beta-MgSO4(021), top layer 0.5 O (out of MgSO2), then a half layer of O, a half layer of O, MgSO1.5 (out of MgSO2) and O, from the bulk band edges by HSE06 hybrid DFT => ionization energy 9.19 eV
Cu3(AsO4)2(100) (P-1), top layer a half layer of Cu, then O, O, Cu, O and As, from the bulk band edges by HSE06 hybrid DFT => ionization energy 8.25 eV
BaS3(111) (P2_12_12), top layer S, then Ba, from the bulk band edges by HSE06 hybrid DFT => ionization energy 5.14 eV
sodalite-type Mg4P6N12S(110), top layer a half layer of P, then 2 N, from the bulk band edges by HSE06 hybrid DFT => ionization energy 7.67 eV